DFT results

An N atom (bonded to 2 H and C, and to Cu of the surface) of intact adsorbed BuNH2 on Cu(111) (clean surface) (coverage 1.14 per nm²) was studied in PBEsol ΔSCF on r²SCAN+rVV10 geometries (remark: not checked against measurements), where its core-level N 1s binding-energy shift (relative to N bonded to 2 H and C in gaseous BuNH2, after adding the adsorbate-free surface's work function) equals -0.13 eV.
Within r²SCAN ΔSCF on r²SCAN+rVV10 geometries, an N atom (bonded to 2 H and N; donating an H bond to O) of intact adsorbed N2H4 on (111) surface of iridium with 25% of its fcc hollows occupied by oxygen in a 2×2 superstructure (coverage 0.98 per nm²) (remark: not checked against measurements) is found to have a N 1s core-level shift relative to N bonded to 2 H and one N in gas-phase N2H4 after adding the work function of the adsorbate-free surface of -0.92 eV, an initial-state N 1s CLS vs N bonded to 2 H and N in N2H4(g), with the adsorbate-free surface work function Φ added of 2.02 eV and a core-hole relaxation part of the work-function-corrected ΔEB(N 1s) w.r.t. N attached to 2 H and N in gas-phase N2H4 (adsorbate-free surface's φ added) of -2.94 eV.
Within PBEsol ΔSCF on r²SCAN+rVV10 geometries, an N atom (in C2H6N; bonded to 2 C, and to Ti of the surface) of the adsorbed product of the step Hf(NMe2)4 → Hf(NMe2)3* + NMe2* on pristine (110) facet of rutile-type TiO2 (coverage 0.87 per nm²) (remark: not checked against measurements; the product may have lower forms) is found to have a N 1s XPS chemical shift vs. N bonded to 2 C and one Hf in gaseous tetrakis(dimethylamido)hafnium of 0.55 eV.
An N atom (bonded to 5 Ti at 2.12 to 2.23 Å and 1 Hf at 2.16 Å; 2.9 Å from the defect's centre; in the electrode's outer plane) at an N vacancy (in the electrode's outer plane) in a stack of TiN(001)–amorphous HfO2–TiN(001) junction was studied in r²SCAN ΔSCF (remark: atoms' shifts narrowly missed their lab check; one small model of the interface; the stack has a lower, rebuilt form), where its N 1s BE shift vs. the same atom without the defect equals 0.21 eV.
Ge_{Al}–H_{i} in wurtzite aluminum nitride (P63mc, no. 186) (charge 0, atom: N with 3 Al at 1.87 to 1.95 Å and 1 Ge at 1.90 Å, 1.9 Å from the defect) was studied in HSE06 ΔSCF on r²SCAN geometries (remark: such values missed their lab check), where its N 1s core-level shift relative to the perfect crystal equals 0.23 eV.
Within PBEsol ΔSCF on r²SCAN geometries, N_{O}–Vac_{O} in alpha-alumina (R-3c, no. 167) (charge -1, atom: N with 4 Al at 1.82 to 1.88 Å, part of the defect) (remark: such values missed their lab check) is found to have a N 1s core-level shift with respect to N_O in the -1 charge state of 0.17 eV.
Within HSE06 ΔSCF on r²SCAN geometries, the N_{i} defect in beta-silicon nitride (charge -3, atom: N with 2 Si at 1.64 Å, 4.4 Å from the defect) (remark: such values missed their lab check) is found to have a ΔEB(N 1s) relative to the same site in the perfect lattice of -3.27 eV and a N 1s core-level shift with respect to the site-averaged pristine bulk value of -3.58 eV.
Within HSE06 ΔSCF, an N atom (bonded to 1 H at 1.01 Å, 1 Al at 1.89 Å and 2 Ga at 1.93 to 1.95 Å; 1.0 Å into the Al0.25Ga0.75N from the interface at the N face (000-1) of Al0.25Ga0.75N) in a stack of Al0.25Ga0.75N/Si3N4 heterostructure formed on the polar surfaces of Al0.25Ga0.75N (remark: atoms' shifts narrowly missed their lab check; one small model of the interface) is found to have a N 1s binding energy shift relative to the average inside the Al0.25Ga0.75N layer of 0.84 eV.
Within r²SCAN ΔSCF on r²SCAN+rVV10 geometries, an N atom (bonded to N, and to Ti of the surface) of intact adsorbed N2O on TiN(100) (clean surface) (coverage 0.86 per nm²) (remark: not checked against measurements; at best metastable, as a reacted form is lower) is found to have a N 1s binding energy shift relative to N bonded to N in gas-phase N2O, after adding the work function of the adsorbate-free surface of -8.10 eV, an initial-state part of the N 1s XPS chemical shift relative to nitrogen bonded to one neighboring nitrogen in N2O vapor (work function of the surface before adsorption added) of -2.97 eV and a final-state contribution to the N 1s core-level shift relative to N bonded to N in gas-phase N2O after adding the work function of the adsorbate-free surface of -5.13 eV.
An N atom (in C2H6N; bonded to 2 C, and to Si of the surface) of reacted SiH3(NMe2) (split into SiH3 (on Si) and C2H6N (on Si)) on unpassivated silicon (100) in the p(2×2) tilted-dimer structure (coverage 0.85 per nm²) was studied in r²SCAN ΔSCF on r²SCAN+rVV10 geometries (remark: not checked against measurements; other products may be lower), where its core-level N 1s binding-energy shift (relative to N bonded to 2 C and Si in gaseous SiH3(NMe2)) equals -1.10 eV, its initial-state part of the N 1s shift (relative to N bonded to 2 C and Si in gaseous SiH3(NMe2)) equals 1.06 eV and its final-state (screening) part of the N 1s shift (relative to N bonded to 2 C and Si in gaseous SiH3(NMe2)) equals -2.16 eV.
An N atom (in C4H12N2Si; bonded to 2 C and Si) of reacted SiH2(NMe2)2 (split into C4H12N2Si (on Rh) and 2 × H (on Rh)) on Rh(111) (clean surface) (coverage 1.01 per nm²) was studied in r²SCAN ΔSCF on r²SCAN+rVV10 geometries (remark: not checked against measurements; other products may be lower), where its core-level N 1s binding-energy shift (relative to N bonded to 2 C and Si in gaseous SiH2(NMe2)2, after adding the adsorbate-free surface's work function) equals -0.48 eV, its initial-state part of the N 1s shift (relative to N bonded to 2 C and Si in gaseous SiH2(NMe2)2, after adding the adsorbate-free surface's work function) equals 1.81 eV and its final-state (screening) part of the N 1s shift (relative to N bonded to 2 C and Si in gaseous SiH2(NMe2)2, after adding the adsorbate-free surface's work function) equals -2.29 eV.
An N atom (bonded to 3 H, and to Ru of the surface) of intact adsorbed NH3 on RuAl(110) (clean surface) (coverage 1.00 per nm²) was studied in PBEsol ΔSCF on r²SCAN+rVV10 geometries (remark: not checked against measurements), where its XPS chemical shift of N 1s vs. N bonded to 3 H in NH3(g) (adsorbate-free surface work function added) equals -0.52 eV.
Within RPBE ΔSCF on r²SCAN+rVV10 geometries, an N atom (bonded to 2 C and Al, and to Ru of the surface; one of 3 alike) of intact adsorbed Al(NMe2)3 on Ru(0001) (clean surface) (coverage 0.99 per nm²) (remark: not checked against measurements) is found to have a core-level N 1s binding-energy shift (relative to N bonded to 2 C and Al in gaseous Al(NMe2)3, after adding the adsorbate-free surface's work function) of 0.21 eV.
An N atom (bonded to 2 H and C, and to Si of the surface) of intact adsorbed tBuNH2 on CoSi2(111) without adsorbates, its outer trilayer consisting of one Co plane between two Si planes (coverage 0.91 per nm²) was studied in RPBE ΔSCF on r²SCAN+rVV10 geometries (remark: not checked against measurements), where its core-level N 1s binding-energy shift (relative to N bonded to 2 H and C in gaseous tBuNH2, after adding the adsorbate-free surface's work function) equals 0.83 eV.
Within HSE06 ΔSCF on r²SCAN geometries, Al_{Ga}–O_{N} in hexagonal gallium nitride (charge +1, atom: N with 1 Al at 1.87 Å and 3 Ga at 1.96 to 1.97 Å, 1.9 Å from the defect) (remark: such values missed their lab check) is found to have a N 1s core-level shift relative to the perfect crystal of 0.34 eV.
Within r²SCAN ΔSCF on r²SCAN+rVV10 geometries, an N atom (in a molecule with no bond to the surface; bonded to 2 H and N; accepting 2 H bonds from O; one of 2 alike) of intact adsorbed N2H4 on OH-terminated amorphous SiO2 (4.1 OH nm⁻²) (coverage 0.69 per nm²) (remark: not checked against measurements; one small patch, and a learned potential made the glass; the surface is metastable, as it has a lower form) is found to have a N 1s CLS vs. the N site with 2 H and one N as bonded neighbors in gas-phase N2H4 of 1.07 eV, an initial-state contribution to the N 1s core-level shift relative to N bonded to 2 H and N in gas-phase N2H4 of 2.04 eV and a N 1s BE shift due to final-state effects (ref. N bound to 2 H and N in N2H4 vapour) of -0.97 eV.